First-principles data

RPBE//r2SCAN+rVV10 run on Si(001) 2x1 (rest of the surface covered with Cl), reaction NH3(g) → NH2* + H* (dissociative adsorption) at the two atoms of one dimer (bare Si and bare Si), cell area 2.36 nm² (remark: not checked against measurements) finished: energy of adsorption of the unreacted species (exothermic taken as negative) = -1.39 eV, E(product) − E(separated reactants) = -1.95 eV
rev-vdW-DF2//r2SCAN+rVV10 run on hydroxylated α-cristobalite SiO2(101) with 4.9 single silanols per nm², etch step (*O)2SiF2 + HCl(g) → (*O)SiClF2 + *OH (HCl breaking the Si-O back bond; once the site has reacted with 1 HF), 1.63 nm² supercell (remark: not checked against measurements) finished: adsorption energy of the unreacted molecule (negative = exothermic) = -0.48 eV, energy of the product relative to the separated reactants = 0.22 eV, ΔE (separated reactants → product, best site) = 0.04 eV